Computed values

formula  space group  system  method  result
ScNbP₂  P4/mmm  -  OFR2  density of states within about 0.2 eV of the Fermi level 0.546 states/eV per atom; mean Fermi velocity 5.977 10⁵ m/s
strontium plumbate (SrPbO₃)  R3̄c  at the lattice parameters of SrTiO₃  HSE06  mean distance to the nearest neighbour 2.059 Å; mean distance from the Pb site to its 6 nearest neighbours 2.006 Å
AgAu₃Hg₄S₄  P1̄  biaxially strained by +3% in the (100) plane  HSE06  calculated band gap 1.88 eV
Co₂Ti₃Ge₄  C2/m  -  PBEsol  calculated band gap 0.00 eV
NaF5  I41/amd  at 5 GPa  GW (G₀W₀@r2SCAN)  onset of strong absorption (10 per μm) 2.164 eV; reflectance at 589 nm 48.97 %; refractive index at 589 nm 5.657; extinction coefficient at 589 nm 0.151; refractive index at 193 nm 0.253; extinction coefficient at 193 nm 0.596
C₂Cl₁₆Si₆  P1̄  under 3 GPa  r2SCAN+D3(BJ)  volume 21.1 Å³/atom
MnRuCo₃Ni₃  Amm2  -  PET-OMat-S (machine-learned potential)  formation energy 0.05 eV/atom
WPt5  P-62m  -  SCAN  density of states within about 0.2 eV of the Fermi level 1.041 states/eV per atom
MgAu₂Al  Fm3̄m  -  PET-OMAD-S (machine-learned potential)  shear modulus (Hill average) 24.69 GPa; Young's modulus (Hill average) 68.66 GPa; elastic constant C11 117.7 GPa; elastic constant C12 97.83 GPa; elastic constant C44 44.68 GPa; Poisson's ratio (Hill average) 0.390
magnesium orthotitanate (Mg₂TiO₄)  Imma  biaxially strained by -0.8% in the (010) plane  rigid-ion Morse (force field)  energy relative to the unstrained cell 1.208 meV/atom; mean in-plane stress, positive in tension -2.230 GPa
MnAu₆Ag₂  C2/m  biaxially strained by +1.2% in the (100) plane  PBEsol  density of states within about 0.2 eV of the Fermi level 0.309 states/eV per atom; spin polarisation near the Fermi level -6.35 %; largest spin moment on one atom 4.082 μB; energy relative to the unstrained cell 2.818 meV/atom; mean in-plane stress, positive in tension 2.194 GPa
Nb₃WC₂N₂  P3m1  -  LDA  density of states within about 0.2 eV of the Fermi level 0.258 states/eV per atom